{"compound": "porous OSG (SiCOH) with CH3/Si = 2/3 (Si27C18O45H54 cell)", "system": "one He atom, bottleneck geometry for a single cell: centre to nearest atom of the empty glass 2.55 Å, shortest guest–glass separation He···H 2.63 Å", "method": "transition-state theory on r2SCAN+rVV10", "remark": "not checked against measurements; the glass is a bond-switching model; may be far too high, as there is hardly a barrier; uncertain by an order of magnitude or more; a real film may be far more permeable", "common logarithm of that cell's permeation coefficient in mol/(m s Pa) for a dilute gas at 25 °C": -12.1, "common logarithm of that cell's permeation coefficient in mol/(m s Pa) for a dilute gas at 200 °C": -12.0, "common logarithm of that cell's permeation coefficient in mol/(m s Pa) for a dilute gas at 400 °C": -12.0}
{"compound": "densified amorphous SiO2", "system": "one Xe atom, at one cell's bottleneck, in a ring of 9 Si and 9 O atoms, centred 1.83 Å from the nearest atom of the undisturbed glass, closest contact Xe to O 2.68 Å", "method": "transition-state theory on r2SCAN+rVV10", "remark": "not checked against measurements; the glass is a bond-switching model; uncertain by an order of magnitude or more; a real film may be far more permeable", "common logarithm of that cell's permeation coefficient in mol/(m s Pa) for a dilute gas at 25 °C": -107.8, "common logarithm of that cell's permeation coefficient in mol/(m s Pa) for a dilute gas at 200 °C": -73.3, "common logarithm of that cell's permeation coefficient in mol/(m s Pa) for a dilute gas at 400 °C": -55.8, "common logarithm of that cell's permeation coefficient in mol/(m s Pa) for a dilute gas at 900 °C": -38.1}
{"compound": "Si40O40N18C10H14 model of amorphous SiOCN with 11 at.% hydrogen", "system": "one H2 molecule, bottleneck of a single cell, ring of 9 Si + 6 N + 3 O, center 1.67 Å from nearest unperturbed host atom, min. contact H–H 1.83 Å", "method": "transition-state theory on r2SCAN+rVV10", "remark": "not checked against measurements; the glass is a bond-switching model; uncertain by an order of magnitude or more; a real film may be far more permeable", "common logarithm of that cell's permeation coefficient in mol/(m s Pa) for a dilute gas at 25 °C": -18.8, "common logarithm of that cell's permeation coefficient in mol/(m s Pa) for a dilute gas at 200 °C": -16.8, "common logarithm of that cell's permeation coefficient in mol/(m s Pa) for a dilute gas at 400 °C": -15.8}
{"compound": "Si40C44H60 model of a-SiC:H at 42 at% H", "system": "one HF molecule", "method": "transition-state theory on r2SCAN on r2SCAN+rVV10 geometries", "remark": "not checked against measurements; the glass is a bond-switching model; may hold only below about 10^4 Pa; uncertain by an order of magnitude or more; a real film may be far more permeable", "log10 of the permeation coefficient in mol/(m·s·Pa) (low-pressure limit, 25 °C, median of 5 cells)": -29.6}
{"compound": "a-HfSiO4", "system": "one triplet O2 molecule, at the diffusion bottleneck of one model cell, within a ring of 3 hafnium, 4 silicon and 7 oxygen atoms, centred 1.88 Å from the nearest atom of the undistorted glass, with a closest contact of 2.37 Å between O and O", "method": "transition-state theory on r2SCAN+rVV10", "remark": "not checked against measurements; a learned potential made the glass; bonds of the glass change; the search can miss sites where the gas takes an electron or reacts; the energy may include a settling of the glass; uncertain by an order of magnitude or more; a real film may be far more permeable", "common logarithm of that cell's permeation coefficient in mol/(m s Pa) for a dilute gas at 25 °C": -39.9, "common logarithm of that cell's permeation coefficient in mol/(m s Pa) for a dilute gas at 200 °C": -30.8, "common logarithm of that cell's permeation coefficient in mol/(m s Pa) for a dilute gas at 400 °C": -26.1, "common logarithm of that cell's permeation coefficient in mol/(m s Pa) for a dilute gas at 900 °C": -21.3}
{"compound": "organosilicate glass (SiCOH) with 25% of the bridging O atoms replaced by CH2 (Si32C16O48H32 supercell)", "system": "one CO2 molecule, one supercell's bottleneck, ring window of 8 Si + 8 O atoms, centered 2.13 Å from the nearest atom of the guest-free host, minimum contact distance d(O–H) = 2.10 Å", "method": "transition-state theory on r2SCAN+rVV10", "remark": "not checked against measurements; the glass is a bond-switching model; uncertain by an order of magnitude or more; a real film may be far more permeable", "common logarithm of that cell's permeation coefficient in mol/(m s Pa) for a dilute gas at 200 °C": -16.6, "common logarithm of that cell's permeation coefficient in mol/(m s Pa) for a dilute gas at 400 °C": -16.1}
{"compound": "amorphous Si44N62H26 (a model of SiN:H at 20 at.% H concentration)", "system": "one CH4 molecule", "method": "transition-state theory on PBE0-D3(BJ) on r2SCAN+rVV10 geometries", "remark": "not checked against measurements; the glass is a bond-switching model; uncertain by an order of magnitude or more; a real film may be far more permeable", "log10 of the permeation coefficient in mol/(m·s·Pa) (low-pressure limit, 25 °C, median of 5 cells)": -76.9, "log10 of the permeation coefficient in mol/(m·s·Pa) (low-pressure limit, 200 °C, median of 5 cells)": -54.4, "log10 of the permeation coefficient in mol/(m·s·Pa) (low-pressure limit, 400 °C, median of 5 cells)": -42.9}